* amorphous InZnSnHfO$_{x}$ (In:Zn:Sn:Hf = 35:27:26:12): r2SCAN+rVV10 (remark: a learned potential made the glass) mass density ρ$_{m}$ 6.937 g/cc, Young modulus 111.784 GPa, mean cationic coordination number ⟨CN⟩ 5.464, mean bond length 2.091 Å, formation energy -1.997 eV atom⁻¹
* amorphous As31Se58Te11: r2SCAN+rVV10 (remark: a learned potential made the glass) mass density ρ$_{m}$ 4.580 g/cc, Young modulus 14.367 GPa, mean coordination number ⟨r⟩ 2.323, mean bond length 2.460 Å, formation energy -0.005 eV atom⁻¹